InGaZnO4 (R3m), +2% biaxial strain in the (0001) plane by GGA-PBE -> strain energy Es 6.703 meV atom⁻¹, average in-plane normal stress (+ tensile, − compressive) 4.407 GPa
tetragonal Al3 Co1 Ni2 (P4/mmm), +6.75% shear, axes [100] and [001] by PET-MAD-S 1.6 (machine-learned potential) -> strain energy Es 23.15 meV atom⁻¹, shear stress τ 9.500 GPa